RaNi2As2 in I4/mmm by DFT (r2SCAN) → density 7.78 g/cm³, energy above competing phases 0 meV/atom, cohesive energy 3.98 eV/atom, states at Fermi level 0.71 per eV per atom
Nb2CSe2 in P-3m1 by vdW-DF3-opt2 → energy of formation -0.85 eV/atom
niobium disulphide (NbS2) in R3m by DFT (r2SCAN) (remark: the magnetic order is undecided) → largest atomic moment 0.42 μB, magnetisation 0.08 T, size of the spin polarisation at Fermi level 43 %, lead of parallel spins over the best other order 0.0 meV per magnetic atom
dihafnium sulfide (Hf2S) in P-3m1 by DFT (r2SCAN) → energy of formation -1.14 eV/atom
ZrSnPo in P4/nmm by phonons alone in r2SCAN, at 300 K → mean free path of electrons at 300 K in r2SCAN 19.1 nm
LiSc(CN2)2 in C2/m by DFT (r2SCAN) (remark: without LO-TO splitting) → top optical phonon 2098 cm-1
Sr(HF)2(HF2)F in P1, gap: G0W0 by the Bethe-Salpeter equation (on r2SCAN's bands, from G0W0's gap) → calculated photon energy of the first bright exciton (counted from G0W0's gap) 10.59 eV
Rb2MgGeCl6 in R-3 by a symmetry test for piezoelectricity → size of the longitudinal piezoelectric coefficient d along c 0.0 pC/N, largest coupling of a longitudinal thickness vibration 0.0 %, largest longitudinal piezoelectric strain coefficient 0.0 pC/N, largest longitudinal piezoelectric stress coefficient 0.00 C/m², largest transverse coefficient e31,f of a clamped film 0.00 C/m², largest longitudinal piezoelectric voltage coefficient 0 mV m/N
Sc2AlSi2 in P4/mbm by DFT (r2SCAN) → volume 17.3 Å³/atom
CaLaFe4B4 in P4/mmm by r2SCAN+rVV10 → density 5.59 g/cm³, energy above competing phases 120 meV/atom, cohesive energy 5.33 eV/atom, states at Fermi level 0.54 per eV per atom
KCuZrSe3 in Cmmm by hybrid DFT (HSE06) → net moment 0.00 μB/atom
CsBiO2 in C2/c by G0W0 with spin-orbit coupling → calculated band gap 3.90 eV
Y2PaCH4 in R3m by DFT (r2SCAN) → net moment 0.00 μB/atom
Li2ScH4 in R-3m by DFT (r2SCAN) → energy of formation -0.51 eV/atom
Sc3SnN in Pm-3m by DFT (PBEsol) → calculated band gap 0.00 eV
CoRu2Al3Ge2 in P-1 by DFT (r2SCAN) → net moment 0.00 μB/atom
Th3Si2 in P4/mbm by DFT (r2SCAN) → rise of pressure for each kelvin at fixed volume and 300 K by r2SCAN 2.19 MPa/K
LiZn2FeO4 in I4/mmm by a learned potential, Reuss's bound at 300 K, on a structure that the potential relaxed and DFT didn't → Reuss bulk modulus at 300 K by a learned potential 160.8 GPa
Ti3Nb2Si3C in P63/mcm by PBEsol, at 300 K with vibrations → volume at 300 K with vibrations by PBEsol 14.12 Å³ per atom
Li2La3O6 in Fmmm, no spin by DFT (r2SCAN) → calculated band gap 0.00 eV
PtTl2 in I4/mcm by DFT (PBEsol) → density 15.33 g/cm³, states at Fermi level 0.38 per eV per atom
La7Lu in P63/mmc by r2SCAN+rVV10 → net moment 0.00 μB/atom
Na3BaSrN in P3m1 by DFT (r2SCAN) → phonon-limited resistivity at 300 K along the best direction 6.86 μΩ cm, ratio of the highest to the lowest resistivity by direction 22.37, phonon-limited resistivity at 77 K by Ziman's formula in r2SCAN 1.99 μΩ cm, rise of the phonon-limited resistivity with temperature at 300 K in r2SCAN 0.352 % per K, Drude lifetime of the electrons at 300 K in r2SCAN 31.6 fs, plasma energy in r2SCAN 3.92 eV
Re2O5(SO4)2 in Pbcm by DFT (r2SCAN) → electronic permittivity by r2SCAN 3.57
Na2MgGeS4 in I-4 by DFT (r2SCAN) → net moment 0.00 μB/atom
platinum diiodide (PtI2) in Pnma by r2SCAN+D4 → net moment 0.00 μB/atom
MgGa in Cmcm by DFT (r2SCAN) → energy of formation -0.17 eV/atom; vs expt.: MgGa (I41/a): formation enthalpy = -0.1092 eV/atom (derived from measured fusion and liquid mixing enthalpies, fusion and mixing calorimetry)
ThTe2Br2 in P-1 by r2SCAN+D4 → density 5.78 g/cm³
PdPtCl6 in P-1 by r2SCAN+rVV10 → density-of-states mass of the electrons 2.87 mₑ, electron mass in the lightest direction 1.19 mₑ, electron mass in the heaviest direction 4.84 mₑ, electrons' distance to the next band at their edge 1.34 eV, density-of-states mass of the holes 4.70 mₑ, hole mass in the lightest direction 0.99 mₑ
NbW2Te3 in P21/m by r2SCAN+rVV10 → calculated band gap 0.00 eV
TaFe2 in Fd-3m by DFT (r2SCAN) → net moment 1.39 μB/atom
Ca6Ge2Se3S5 in R3m by hybrid DFT (HSE06) → energy of formation -1.76 eV/atom